Task: estimate the BEEF-vdW result for rhombohedral B1 Cl1 N2 Sr2 (No. 166).
Answer: bulk modulus B 44 GPa

Task: estimate the PBEsol result for orthorhombic Zr-Ru compound Zr5Ru (No. 65) (keeping the Nb5Ru lattice).
Answer: calculated bandgap 0.00 eV

Task: estimate the PET-OMat-S (machine-learned potential) result for triclinic calcium tin nitride Ca4SnN4 (No. 2).
Answer: bulk modulus B 84 GPa

Task: estimate the r2SCAN result for InLaTe2 (R3m).
Answer: atomic volume 38.2 Å3/atom